First-principles data

Li2TiTeO6 (R3); DFT (LDA); effective mass of electrons: 1.01 m₀
beta-Si3N4 (P63/m), -1% uniaxial strain along [0001]; DFT-PBEsol (remark: doubtful); effective mass of electrons: 0.50 m₀; vs expt.: Si3N4 (amorphous): electron mass = 0.5 m_e (film, approximate value)
ordered Mg₀.₂Zn₀.₈S (R3m, #160), +1.5% (0001) biaxial strain; PBE+D3; effective mass of electrons: 0.19 m₀
AlCl3, sheet, +1% biaxial strain in its plane; GLLB-SC (remark: doubtful); effective mass of electrons: 1.54 m₀
NaBa4Bi3O (I4/mcm), +1% uniaxial strain along [001]; DFT-PBEsol (remark: doubtful: the gap is so narrow that the bands may be inverted); effective mass of electrons: 0.39 m₀
GeSi9 (Cm), at 3 GPa; GFN1-xTB (tight binding) (remark: doubtful); effective mass of electrons: 0.35 m₀
Al₃PAs₂ (P3m1, #156), +1.5% [112̄0]/[0001] shear strain; PBE+D3 (remark: doubtful); effective mass of electrons: 0.33 m₀
antifluorite dilithium telluride (Fm3̄m, #225); DFT-PBEsol; effective mass of electrons: 0.35 m₀
Ge4SSe2Te (Pm), +2% biaxial strain in the (001) plane, other dimensions held; rev-vdW-DF2; effective mass of electrons: 0.22 m₀
ordered Mg₀.₅Zn₀.₅Sc₂O₄ (F4̄3m, #216); DFT-r2SCAN; effective mass of electrons: 0.61 m₀
α-silver antimony disulfide (C2/c, #15); DFT-r2SCAN; effective mass of electrons: 0.61 m₀
AlIn₂ScO₆ (Cm, #8); DFT-PBE; effective mass of electrons: 0.30 m₀
YNaGe₂O₆ (P4/mmm, #123), at 8 GPa; DFT-PBEsol; effective mass of electrons: 0.24 m₀
HfZrSi2O8 (Pm); DFT-PBE; effective mass of electrons: 1.94 m₀
CuLiCl₂ (R3̄m, #166), at 3 GPa; DFT (LDA); effective mass of electrons: 0.37 m₀
BaTiO₃ (barium metatitanate) (I4/m, #87), -2% (001) biaxial strain; DFT-r2SCAN; effective mass of electrons: 2.20 m₀; vs expt.: unstrained BaTiO3 (P4mm): electron mass = 6.5 m_e
SnGe₂O₆ (C2, #5), -1.2% (001) biaxial strain; TPSS; effective mass of electrons: 0.41 m₀
NbAlCa₃O₇ (I4mm, #107); DFT-PBEsol; effective mass of electrons: 0.40 m₀
ordered Sc₀.₅Al₀.₅YN₂ (P4̄2m, #111); DFT-PBEsol; effective mass of electrons: 0.33 m₀
Ti₂SnPb₃O₉ (P4/mmm, #123); DFT-PBE; effective mass of electrons: 0.69 m₀
SrPbTi2O6 (P4/mmm), +2.25% biaxial strain in the (001) plane; DFT-PBE; effective mass of electrons: 0.68 m₀
MnCdSe₂ (Cm, #8), +2.25% uniaxial deformation along [001]; DFT-r2SCAN; effective mass of electrons: 0.18 m₀
ordered Hf₀.₅Zr₀.₅O₂ (Pmmn, #59), -0.8% uniaxial deformation along [100]; DFT-PBEsol; effective mass of electrons: 0.90 m₀
ordered AlP₀.₅As₀.₅ (P4̄m2, #115); DFT-PBEsol (remark: doubtful); effective mass of electrons: 0.32 m₀
Ca₂H₃PO₆ (P6̄2m, #189); PBEsol+D3(BJ)-ATM; effective mass of electrons: 0.53 m₀
rhombohedral germanium(II) telluride; DFT-PBE; effective mass of electrons: 0.27 m₀
TiSiC2 (P63mc), +1.6% biaxial strain in the (11-20) plane; DFT-PBE; effective mass of electrons: 0.71 m₀
YTaO₄ (yttrium orthotantalate) (P2₁/c, #14); MS2; effective mass of electrons: 0.65 m₀
γ-magnesium orthogermanate, +2% (110) biaxial strain; GLLB-SC; effective mass of electrons: 0.39 m₀
Lu₂S₃ (lutetium sesquisulfide) (R3̄c, #167); DFT-r2SCAN (remark: doubtful); effective mass of electrons: 0.91 m₀
21R-carborundum, +0.75% uniaxial deformation along [0001]; PBE+D3(BJ); effective mass of electrons: 0.52 m₀; vs expt.: unstrained SiC (alpha, wurtzite, P63mc): electron mass = 0.6 m_e (300 K)
ordered PbZr₀.₅Hf₀.₅O₃ (Pmm2, #25); DFT (LDA); effective mass of electrons: 0.32 m₀